First-principles data

| formula | symmetry | case | functional | remark | result |
|---|---|---|---|---|---|
| the reaction C2* → 2 C* on Al/Sc-terminated Al3Sc(111) precovered with 13.8 Al per nm² | - | 1.16 nm² cell | r2SCAN+rVV10//rev-vdW-DF2 | not checked against measurements | reaction energy (each species adsorbed separately) -1.22 eV |
| splitting of CH3CCHCCH* into CH3CCH* and CHC* on the NiSi2(111) surface with silicon as the outermost layer | - | - | rev-vdW-DF2 | not checked against measurements | reaction energy (each species adsorbed separately) 1.34 eV |
| C-decorated (11-22)[1-100] symmetric tilt grain boundary in hcp Ru | - | interstitial, 4.23 solute atoms/nm² | r2SCAN meta-GGA | - | shortest C-Ru distance 2.07 Å; Bader charge of the C solute -0.84 e; expansion normal to the boundary, relative to the clean one 0.16 Å |
| clean TiN(100) | - | tetraisopropoxohafnium adsorbed, surface cell area 1.78 nm², p = 10 Pa | transition-state theory on rev-vdW-DF2//r2SCAN+rVV10 | not checked against measurements | log10 of the equilibrium fractional coverage by the intact molecule, ignoring reactions (250 °C) 0.0 |
| polar o-phase (Pca21) Hf0.5Zr0.5O2 (110) film with 6 layers of metal ions and vacuum on both sides | - | P ∥ c, alternating Hf/Zr planes, unpassivated | r2SCAN+rVV10 | the same calculation in HSE06 missed its lab check; the k-mesh can miss a band edge | ionisation energy (from the bulk band edge, mean of both faces) 6.17 eV |
| cubic zinc(II) selenide | F-43m | Frank partial of vacancy type, b = 1/3⟨111⟩, line direction ⟨110⟩, stacking fault on (111), lowest-energy core structure found, dislocation dipole array with core separation 17 Å | r2SCAN meta-GGA | not checked against measurements | smallest bond angle (at the Se core) 85 degrees; largest bond angle (at the Se core) 143 degrees; lowest change in an atom's Voronoi volume from the bulk (at the Se core) -10.7 %; highest change in an atom's Voronoi volume from the bulk (at the Se core) 20.4 % |
| gaseous Ru(O2CH)3 | - | name: tris(formato)ruthenium | binary-encounter-Bethe (BEB) theory on Hartree-Fock orbitals with an ωB97M-V threshold | not checked against measurements; its ionization threshold is unsure; Hartree-Fock's electronic state may differ from DFT's | electron-impact ionization rate coefficient (Maxwellian electrons, kT = 2 eV) 1.8e-16 m³/s; electron-impact ionization rate coefficient (Maxwellian electrons, kT = 3 eV) 1.7e-15 m³/s; electron-impact ionization rate coefficient (Maxwellian electrons, kT = 5 eV) 1.3e-14 m³/s; electron-impact ionization rate coefficient (Maxwellian electrons, kT = 10 eV) 8.6e-14 m³/s |
| cubic molybdenum | Im-3m | free-standing 0.67 nm thick (110) film, 3-monolayer film, J ∥ [001], 300 K | PBEsol + non-self-consistent spin-orbit coupling on rescaled r2SCAN geometries | not checked against measurements | ballistic conductance per width (Fermi level shifted by -0.2 eV) 14.9 G₀/nm; ballistic conductance per width (Fermi level shifted by -0.1 eV) 13.7 G₀/nm; ballistic conductance per width (Fermi level shifted by +0.1 eV) 13.0 G₀/nm; ballistic conductance per width (Fermi level shifted by +0.2 eV) 14.1 G₀/nm |
| cubic metallic rhodium | Fm-3m | V on Rh's site at the 1/2⟨110⟩ 60° dislocation, dislocation with b = 1/2⟨110⟩ lying along ⟨110⟩ in the (111) slip plane, defect–image distance 8.0 Å along the line | DFT (PBEsol) | - | distance from V to its nearest atom (at the core) 2.51 Å; Löwdin charge of V (at the core) 0.38 e; distance of its best site from the core's centre 1.7 Å; excess Voronoi volume of its best site in the clean core -1.4 % |
| In-Zn-O in the amorphous phase (In:Zn at. ratio 2:1) | - | O atom (bonded to 2 In and 2 Zn; 3.97 Å from the defect) at interstitial H (charge -1; as H on metal; nearest metals Zn at 1.6 Å, In at 2.1 Å, In at 3.1 Å, In at 3.6 Å and Zn at 3.6 Å) | LAK on r2SCAN geometries | such values missed their lab check; a learned potential made the glass; usually not the lowest form at this charge | quadrupole coupling C_Q of ¹⁷O 2.61 MHz |
| 3C-silicon carbide | - | complex of a Si vacancy and a H interstitial defect (V_Si–H_i), 3C polytype, charge -1, spin 1, about C3v symmetry, nucleus: H with 1 C at 1.10 Å, part of the defect, 2.5 Å from the atom with the most spin | HSE06 hybrid DFT | - | principal ¹H hyperfine value (smallest in size) -0.13 MHz; principal ¹H hyperfine value (middle in size) -0.13 MHz; principal ¹H hyperfine value (largest in size) 1.26 MHz |
| an In dangling bond (backed by two As and one O) with added OH near the interface of HfO2 on In-terminated InAs(001) | - | 0.2 Å into the InAs from interface 1, the upper cation-terminated (001) face of InAs against HfO2 | HISS | one site in one model; shallow levels aren't counted; a lower structure may be missing; the passivant also bonds to other atoms; a nearby site is lower; a lower state of another sort isn't counted | stable charge across the gap of InAs 0.00 e |
| 6-atom Mo nanocluster on a bare rutile TiO2(110) support | - | most stable structure located, not reacted with the substrate | rev-vdW-DF2 | the same calculation in r2SCAN+rVV10 missed its lab check; depends on the slab's thickness | binding energy per atom against isolated adatoms (positive if bound) 1.86 eV; energy to detach one atom as an isolated adatom 1.94 eV; energy per atom relative to the bulk metal 1.86 eV; binding energy per atom against free atoms (positive if bound) 4.90 eV; energy to split into adsorbed clusters of 4 and 2 atoms 2.97 eV; energy to split into adsorbed clusters of 3 and 3 atoms 3.49 eV |
| gas-phase dissociative ionization e⁻ + MoCl3(NEtMe) → MoCl3 + NEtMe⁺ (rearranged) + 2 e⁻ | - | - | r2SCAN-D4//ωB97X-D3(BJ) | not checked against measurements | thermochemical threshold energy at 0 K 8.24 eV |
| gas-phase reaction WEt5 → WHEt4 + C2H4 | - | - | transition-state theory on r2SCAN-D4//PBE0-D3(BJ) | not checked against measurements; the saddle lies below the separated products | log10 of the high-pressure rate constant in s⁻¹ (200 °C) 2.7; log10 of the high-pressure rate constant in s⁻¹ (300 °C) 4.5; log10 of the high-pressure rate constant in s⁻¹ (400 °C) 5.8 |
| zinc-blende InAs | F-43m | C on In's site, charge +1 | DFT (PBEsol) | from a small supercell, whose images affect the defect strongly; the host's gap nearly or wholly closes in this functional | on-site force constant of C (in any direction) 9.5 eV/Å² |
| Si0.5Ge0.5(100)-(2×1):F (one F per dimer atom) | - | etch step H(g) → H (on the site's neighbour Si), with the surface's Ge-Si parted (the first reaction of H• near the Si-Si back bond of (*GeF)(*Si)2SiF), at a site with one Si that starts bonded to Si at 2.35, Ge at 2.40, Ge at 2.40 and Ge at 2.40 Å, 1.22 nm² cell | HSE06-D3(BJ)//r2SCAN+rVV10 | its k-points omit Γ, so the gap may be too wide; one random arrangement of the alloy | calculated gap of the thin slab with its surface states (before the step) 1.82 eV; highest occupied level of the slab (before the step, relative to vacuum) -7.38 eV; lowest unoccupied level of the slab (before the step, relative to vacuum) -5.55 eV; calculated gap of the thin slab with its surface states (with the products adsorbed) 0.81 eV |
| gaseous Ti(OtBu)3 | - | name: tris(tert-butoxo)titanium | B2GP-PLYP-D3(BJ)//ωB97X-D3(BJ) | not checked against measurements | vertical ionization energy 6.24 eV; adiabatic ionization energy 5.97 eV; vertical electron affinity 0.00 eV; adiabatic electron affinity 0.05 eV; anion vertical detachment energy 0.18 eV |
| an isolated pair of neutral Li and Mo atoms | - | lowest electronic state found, relative to the separate atoms | scalar-relativistic Hartree-Fock | not checked against measurements | interaction energy (2.4 Å apart) 0.321 eV |
| amorphous Ga-Zn oxide (Ga:Zn = 1:2) | - | Zn atom (bonded to 4 O; 2.92 Å from the defect) at interstitial H (charge -1; as H on metal; nearest metals Ga at 1.6 Å, Zn at 1.8 Å, Zn at 2.8 Å, Ga at 2.9 Å and Ga at 2.9 Å) | r2SCAN meta-GGA | such values missed their lab check; a learned potential made the glass; usually not the lowest form at this charge | quadrupole coupling C_Q of ⁶⁷Zn 15.0 MHz; field-gradient asymmetry η 0.35 |
| gas-phase dissociative ionization e⁻ + ZrCp → Zr⁺ + Cp + 2 e⁻ | - | - | B2GP-PLYP-D3(BJ)//ωB97X-D3(BJ) | not checked against measurements; a ground state's spin is unsure; an atom's spin-orbit lowering may be too small | thermochemical threshold energy at 0 K 10.61 eV |
| clean m-HfO2(-111) | - | surface Hf atom (bonded to 6 O, and to F of the adsorbate; 1.3 Å below the adsorbate-free surface's top heavy atom) beside reacted HF (split into F (on Hf) and H (on O)), surface coverage 0.76 nm⁻² | PBEsol ΔSCF on r2SCAN+rVV10 geometries | its lab check passed, but had no case like this; other products may be lower; less sure for a transition metal in a compound | core-level Hf 4f7/2 binding-energy shift (relative to the substrate's own line) -0.04 eV |
| trisilylamine adsorbed on bare Ge(100), with buckled dimers (p(2×2)) | - | coverage 0.78 per nm², intact | r2SCAN+rVV10 | at best metastable, as a reacted form is lower in r2SCAN+rVV10 | deformation energy of the surface 0.16 eV; deformation energy of the adsorbate 0.42 eV; interaction energy of the deformed adsorbate and surface -1.38 eV; nonlocal dispersion term of the adsorption energy -0.47 eV |
| coherent epitaxial film of In0.5Ga0.5As on the (001) surface of InP | - | mean line of the regular In atoms inside the InP in a stack | PBEsol ΔSCF on HSE06 geometries | one small model of the interface; the alloy is an ordered stand-in; includes this model's interface dipole | difference of the In 3d binding energy from that of gaseous InCl3 (the solid's counted from the valence band maximum of In0.5Ga0.5As, and the gas's from the vacuum level) -8.89 eV |
| amorphous Ta2O5 with 4.7 OH per nm² | - | reaction O-H* + Ru(C6H6)(chd) → O-Ru(C6H6)(chd·H)* (Ru(C6H6)(chd) = (benzene)(1,3-cyclohexadiene)ruthenium), 1.27 nm² cell | rev-vdW-DF2//r2SCAN+rVV10 | not checked against measurements; one patch of a glass that a learned potential made; the path runs on past a lower product; the slab has a lower form | reaction energy (from the separated reactants to the adsorbed products) -0.54 eV |
| the reaction Ir(EtCp)(chd)* → Ir(EtCp)* + chd* on Ir(211) precovered with 1.6 (EtCp) per nm² | - | 1.82 nm² cell, chd: 1,3-cyclohexadiene | RPBE//rev-vdW-DF2 | it binds differently on the clean surface; the clean surface's value is doubtful | energy of the transition state less that on the clean surface, both relative to the gas 2.96 eV |
| CHCCHCHCHC* → CHCCH* + CHCHC* over the Si-terminated (011) facet of IrSi (b < a < c) | - | - | optB88-vdW//rev-vdW-DF2 | not checked against measurements | reaction energy (each species adsorbed separately) 0.27 eV |
| the aqueous cleavage of the Si-O bond of Si(OSiH3)2(NH2)-OSiH3 (a cluster model of silicon oxynitride) by HF2⁻ | - | 3 further explicit waters, etchant at 1 mol/L, associative path | ωB97M-V/SMD//B3LYP-D4 | this method missed its lab check; in ωB97M-V/SMD it lies below a neighboring minimum, so is no barrier from that side | Gibbs energy of the first transition state relative to the separated reactants (Si-F forms, 25 °C) 38.0 kJ/mol |
| ZB indium(III) phosphide | - | H interstitial defect (H_i), trigonal C_3v center, charge q = +1 | r2SCAN meta-GGA | further local modes may be missing | bond length H-P (at the defect, 64-site cell, one k-point) 1.419 Å; net spin moment 0 μB |
| a-InGaZnO4 | - | In atom (bonded to 6 O at 2.07 to 2.34 Å), pristine structure from quench run 2 | r2SCAN with semicore states | such values missed their lab check, which had only other elements; a learned potential made the glass | quadrupole coupling C_Q of ¹¹⁵In 216 MHz |
| aqueous cleavage of the Si-Si bond of SiF-Si across the dimer of a nine-atom cage cut from Si(100) and capped with H (a cluster model of silicon) by HF | - | 3 additional explicit H₂O, etchant at 1 mol L⁻¹, associative reaction path | ωB97M-V/SMD//B3LYP-D4 | this method missed its lab check | electronic energy of the product complex relative to the separated reactants -126.0 kJ/mol |
| clean RuAl(110) | - | C atom (bonded to 3 H and C) of intact adsorbed EtSH, surface coverage 1.00 nm⁻² | r2SCAN ΔSCF on r2SCAN+rVV10 geometries | not checked against measurements; at best metastable, as a reacted form is lower | initial-state part of the C 1s shift (relative to C bonded to 3 H and C in gaseous EtSH, after adding the adsorbate-free surface's work function) 1.08 eV |